PBEsol on HSE06 geometries gives C substituting for Al in wurtzite aluminium nitride (charge +2, spin 1/2, about Cs symmetry, nucleus: Al with 4 N at 1.89 to 1.90 Å, 4.61 Å from the atom with the most spin, mean of 2 alike) a quadrupole coupling constant CQ(²⁷Al) of 1.59 MHz and a N↑ − N↓ in the atom's Voronoi cell of 0.005 electrons. r2SCAN+rVV10 gives SiH3(NSi2H6) adsorbed on Cu (111), bare (0.88 nm² supercell) a closest approach of the molecule's Si to any surface Cu atom of 2.36 Å, a closest approach of the molecule's H to any surface Cu atom of 1.62 Å, a max. Δd/d0 of the molecule's Si-H bonds on adsorption of 12 % and a net Bader charge on the adsorbed molecule of -0.18 e.